Calculated properties

MgCa2P2 (Cmc2_1)
functional: r²SCAN
average Bader volume per Ca atom: 14.7 Å^3
average Bader volume per Mg atom: 6.4 Å^3
average Bader volume per P atom: 41.0 Å^3

Al5RhV (P4/mmm)
functional: r²SCAN
average Bader volume per V atom: 13.6 Å^3
average Bader volume per Rh atom: 34.0 Å^3
average Bader volume per Al atom: 12.4 Å^3

Ga2ZnY3 (P-3m1)
functional: r²SCAN
average Bader volume per Y atom: 17.3 Å^3
average Bader volume per Zn atom: 25.4 Å^3
average Bader volume per Ga atom: 29.1 Å^3

BiZn4Ag8 (I4/mmm)
functional: r²SCAN
average Bader volume per Ag atom: 18.2 Å^3
average Bader volume per Zn atom: 13.6 Å^3
average Bader volume per Bi atom: 27.1 Å^3

Pt4TiSr2Ge3 (P-4m2)
functional: r²SCAN
average Bader volume per Sr atom: 17.5 Å^3
average Bader volume per Ti atom: 11.6 Å^3
average Bader volume per Pt atom: 25.1 Å^3
average Bader volume per Ge atom: 16.8 Å^3

MnYCsS3 (Cmcm)
functional: r2SCAN+rVV10
average Bader volume per Cs atom: 36.9 Å^3
average Bader volume per Y atom: 14.3 Å^3
average Bader volume per Mn atom: 13.1 Å^3
average Bader volume per S atom: 33.0 Å^3

VNiF6 (P-1)
functional: r2SCAN+U
average Bader volume per Ni atom: 8.6 Å^3
average Bader volume per V atom: 6.5 Å^3
average Bader volume per F atom: 13.5 Å^3

ThCeSr2N4 (P2/m)
functional: r²SCAN
average Bader volume per Sr atom: 17.8 Å^3
average Bader volume per Ce atom: 17.3 Å^3
average Bader volume per Th atom: 19.2 Å^3
average Bader volume per N atom: 17.4 Å^3